First-principles data

At the r2SCAN meta-GGA level, a neutral Nb vacancy in MgNbGa2 (P4/mmm) (32-atom cell, from the pure elements) shows a defect formation energy of -0.37 eV.

At the r2SCAN meta-GGA level, the neutral silicon vacancy in ScCu2Si2 (I4/mmm) (25-atom simulation cell, with respect to the elemental phases) shows a defect formation energy of 1.95 eV.

According to r2SCAN meta-GGA, the neutral silver vacancy (site 2 of 3) in MgSc4Ag5 (P4/mmm) (40-atom simulation cell, with respect to the elemental phases) has a defect formation energy of 1.24 eV.

At the optB88-vdW level, a neutral tungsten antisite on the sulfur site (site 5 of 7) in W3MoS7Se (Pm) (24-atom simulation cell, with respect to the elemental phases) (remark: doubtful: it includes the strain energy of another functional's geometry) shows a defect formation energy of 6.28 eV.

According to MACE-MPA-0 (machine-learned potential), a neutral Hf-on-Ti antisite in Hf2TiN2O3 (Amm2) (48-atom cell, from the pure elements) has a defect formation energy of -1.20 eV.

According to DFT-LDA, a neutral native fluorine interstitial in CsScHgF6 (P312) (27-atom simulation cell, with respect to the elemental phases) (remark: doubtful: it includes the strain energy of another functional's geometry) has a defect formation energy of 0.15 eV.

At the MS-B86bl level, the neutral indium vacancy (site 1 of 5) in In5AlAs6 (C2) (36-atom simulation cell, with respect to the elemental phases) (remark: doubtful: it includes the strain energy of another functional's geometry) shows a defect formation energy of 3.34 eV.

At the HSE06 hybrid DFT level, a neutral palladium antisite on the selenium site (3-fold site) in a sheet of Pd2Se3 (Pd-rich environment, 20 atoms per supercell) (remark: doubtful: it includes the strain energy of another functional's geometry) shows a defect formation energy of 1.06 eV.

At the r2SCAN+SOC level, the neutral boron vacancy in In2BPAs2 (Imm2) (30-atom simulation cell, with respect to the elemental phases) (remark: doubtful: it includes the strain energy of another functional's geometry) shows a defect formation energy of -0.59 eV.

At the SG4 level, the neutral bismuth vacancy in Au2Ag2SnBi (I4mm) (30-atom simulation cell, with respect to the elemental phases) (remark: doubtful: it includes the strain energy of another functional's geometry) shows a defect formation energy of 1.71 eV.

According to PET-OMAD-S (machine-learned potential), the neutral titanium vacancy (site 2 of 2) in Ti5TaIr2 (P-4m2) (32-atom simulation cell, with respect to the elemental phases) has a defect formation energy of 2.49 eV.

At the PET-OMat-S (machine-learned potential) level, the neutral hafnium vacancy in Hf2PdAl3 (P6_3/mmc) (36-atom simulation cell, with respect to the elemental phases) shows a defect formation energy of 2.31 eV.

At the r2SCAN meta-GGA level, the neutral oxygen vacancy in Zr2O (P-3m1) (O-rich environment, 27 atoms per supercell) shows a defect formation energy of 5.38 eV.

At the rev-vdW-DF2 level, the neutral selenium vacancy (site 4 of 7) in Zr2Sn3S3Se7 (P1) (30-atom simulation cell, with respect to the elemental phases) (remark: doubtful: it includes the strain energy of another functional's geometry) shows a defect formation energy of 0.77 eV.

At the BEEF-vdW level, the neutral potassium vacancy (9-fold site) in K7TaAs4 (Pmn2_1) (24-atom simulation cell, with respect to the elemental phases) (remark: doubtful: it includes the strain energy of another functional's geometry) shows a defect formation energy of 0.72 eV.

According to SevenNet-0 (machine-learned potential), a neutral Ca vacancy in CaZn4Al2 (I4/mmm) (28-atom cell, from the pure elements) has a defect formation energy of 1.79 eV.

According to r2SCAN meta-GGA, the neutral silver vacancy (site 1 of 2) in Ag2CdSnS4 (Pm) (32-atom simulation cell, with respect to the elemental phases) has a defect formation energy of 1.02 eV.

At the r2SCAN+D3(BJ) level, a neutral Se vacancy (site 5 of 6) in Pt5S3Se6Te (P3m1) (45-atom cell, from the pure elements) shows a defect formation energy of 2.04 eV.

At the r2SCAN meta-GGA level, neutral oxygen in an interstitial position in Mg2Pt6B (P4/mmm) (36-atom simulation cell, with respect to the elemental phases) shows a defect formation energy of -0.34 eV.

According to vdW-DF, neutral oxygen in an interstitial position in InGaAsSb (P222_1) (32-atom simulation cell, with respect to the elemental phases) (remark: doubtful: it includes the strain energy of another functional's geometry) has a defect formation energy of -0.70 eV.

According to r2SCAN meta-GGA, a neutral magnesium antisite on the platinum site (site 5 of 5) in Mg3ScPt12 (P4/mmm) (32-atom simulation cell, with respect to the elemental phases) has a defect formation energy of -1.08 eV.

At the r2SCAN meta-GGA level, a neutral Li interstitial in trigonal Te (P3121) (27-atom cell, from the pure elements) (remark: doubtful: it includes the strain energy of another functional's geometry) shows a defect formation energy of -0.57 eV.

At the r2SCAN meta-GGA level, a neutral Pd-on-Au antisite in Pd5Au2Cu (I4/mmm) (32-atom cell, from the pure elements) shows a defect formation energy of 0.31 eV.

At the r2SCAN+rVV10 level, neutral nitrogen in an interstitial position in Ce5Fe2B6 (R-3m) (52-atom simulation cell, with respect to the elemental phases) (remark: doubtful: it includes the strain energy of another functional's geometry) shows a defect formation energy of -2.22 eV.

At the DFT-LDA level, a neutral nickel antisite on the platinum site in PtNi5Al6 (P4/mmm) (48-atom simulation cell, with respect to the elemental phases) (remark: doubtful: it includes the strain energy of another functional's geometry) shows a defect formation energy of 0.65 eV.

At the r2SCAN meta-GGA level, a neutral Sn vacancy in In9GaSn2 (P4/mmm) (24-atom cell, from the pure elements) (remark: doubtful: it includes the strain energy of another functional's geometry) shows a defect formation energy of -0.04 eV.

According to r2SCAN meta-GGA, the neutral aluminum vacancy in Y2ZnAl (Fm-3m) (32-atom simulation cell, with respect to the elemental phases) has a defect formation energy of 1.87 eV.

According to optB88-vdW, a neutral native gold interstitial in CaAu7 (Fm-3m) (Ca-rich environment, 32 atoms per supercell) (remark: doubtful: it includes the strain energy of another functional's geometry) has a defect formation energy of 3.48 eV.

According to r2SCAN+SOC, the neutral arsenic vacancy in a sheet of Sb2AsS2 (30-atom simulation cell, with respect to the elemental phases) (remark: doubtful: it includes the strain energy of another functional's geometry) has a defect formation energy of 1.53 eV.

According to PET-MAD-S 1.6 (machine-learned potential), the neutral titanium vacancy in TiTaGe (I4/mmm) (30-atom simulation cell, with respect to the elemental phases) has a defect formation energy of 3.17 eV.

According to r2SCAN meta-GGA, a neutral Pt-on-As antisite in Pt5TlAs (P4/mmm) (28-atom cell, from the pure elements) has a defect formation energy of 2.34 eV.

At the r2SCAN+rVV10 level, the neutral oxygen vacancy (3-fold site) in CaNi2P2O8 (R-3) (52-atom simulation cell, with respect to the elemental phases) (remark: doubtful: it includes the strain energy of another functional's geometry) shows a defect formation energy of 4.62 eV.